Formula & Space group & Theory & Result & measured \\
\hline
Th2O2S & P-3m1 & DFT-r2SCAN & crystal density 9.46 g/cc; energy above the lowest-energy combination of other phases 94 meV atom⁻¹; cohesive energy E$_{c}$ 7.34 eV per atom; electronic DOS g(E$_{F}$) 0.13 per eV per atom & - \\
Cd1 Sb4 Sn2 Zn1 & I-4 & r²SCAN+rVV10 & crystal density 5.73 g/cc; energy above the lowest-energy combination of other phases 5 meV atom⁻¹; cohesive energy E$_{c}$ 2.70 eV per atom; electronic DOS g(E$_{F}$) 0.00 per eV per atom & - \\
As1 La1 S1 & Pnma & r²SCAN+rVV10 & crystal density 5.68 g/cc; energy above the lowest-energy combination of other phases -103 meV atom⁻¹; cohesive energy E$_{c}$ 5.39 eV per atom & - \\
Ca3 Hf1 O5 & P-1 & DFT-r2SCAN & crystal density 5.28 g/cc; energy above the lowest-energy combination of other phases 61 meV atom⁻¹; cohesive energy E$_{c}$ 6.38 eV per atom & - \\
antifluorite Na$_{2}$O & - & SCAN & crystal density 2.50 g/cc & density = 2.39 g/cm³ (fluorite, X-ray) \\
Ga1 Sb3 Sn1 Zn1 & P222$_{1}$ & r²SCAN+rVV10 & crystal density 5.68 g/cc; energy above the lowest-energy combination of other phases 2 meV atom⁻¹; cohesive energy E$_{c}$ 2.88 eV per atom & - \\
O5 Sc3 & Pc & DFT-r2SCAN & crystal density 3.84 g/cc; energy above the lowest-energy combination of other phases 76 meV atom⁻¹; cohesive energy E$_{c}$ 6.83 eV per atom & - \\
Be2 Mg1 Te5 Zn2 & Pc & r²SCAN+rVV10 & crystal density 5.06 g/cc; energy above the lowest-energy combination of other phases 34 meV atom⁻¹; cohesive energy E$_{c}$ 3.12 eV per atom & - \\
Ti2FeAl & F-43m & DFT-r2SCAN & crystal density 4.98 g/cc; energy above the lowest-energy combination of other phases 130 meV atom⁻¹; cohesive energy E$_{c}$ 4.61 eV per atom; electronic DOS g(E$_{F}$) 0.93 per eV per atom & - \\
Sr4ZnFeN4 & C2/m & DFT-r2SCAN & crystal density 4.34 g/cc; cohesive energy E$_{c}$ 3.96 eV per atom & - \\
Ba2 Fe1 N3 Sr1 & P2$_{1}$/m & DFT-r2SCAN & crystal density 5.09 g/cc; energy above the lowest-energy combination of other phases 13 meV atom⁻¹; cohesive energy E$_{c}$ 4.31 eV per atom & - \\
F4 Te1 & P4$_{1}$ & r²SCAN+rVV10 & crystal density 3.26 g/cc; energy above the lowest-energy combination of other phases 53 meV atom⁻¹; cohesive energy E$_{c}$ 3.43 eV per atom & F4 Te1 (orthorhombic, P212121): density = 4.21 g/cm³ (single crystal, from lattice constants, X-ray diffraction) \\